Simulation summary

compound & system & theory & remark & site-to-site standard deviation of the initial-state zinc 1s core-level shift [eV] & lowest initial-state Zn 1s BE shift relative to the site average [eV] & largest positive deviation of the initial-state Zn 1s core-electron binding energy (CEBE) from its mean over the atoms [eV] \\
\hline
amorphous InGaZnO4 (cooled at 3 K/ps) & 24 Zn atoms, defect-free, quenched sample 8 & r2SCAN & not checked against measurements; a learned potential made the glass & 0.20 & -0.32 & 0.48 \\